Formula & Symmetry & Theory & Mass per unit volume [g/cm^3] & Decomposition energy (negative if stable) [meV/atom] & Cohesive energy (E_coh) [eV per atom] & Density of states at the Fermi level [per eV per atom] \\
\hline
Zr2TaTe6 & C2/m & r2SCAN meta-GGA & 6.71 & 29 & 4.47 & 0.40 \\